DFT results

Compound & Case & Functional & Remark & Result \\
\hline
amorphous HfO2 surface with OH at an areal density of 6.7 nm⁻² & surface Hf atom (bonded to 6 O, and to O of the adsorbate; 3.0 Å below the adsorbate-free surface's top heavy atom) beside intact adsorbed H2O2, adsorbed at a surface density of 0.84 × 10¹⁴ per cm² & HSE06 ΔSCF on r2SCAN+rVV10 geometries & its lab check passed, but had no case like this; one small patch, and a learned potential made the glass; less sure for a transition metal in a compound & binding energy offset of the hafnium 4f7/2 photoemission peak from the substrate's own peak 0.40 eV \\
gas-phase dissociation CF3OCF=CF2 → CF2CFO + CF3 & parent molecule: perfluoro(methyl vinyl ether) & r2SCAN-D4//ωB97X-D3(BJ) & not checked against measurements & dissociation energy at 0 K 1.95 eV \\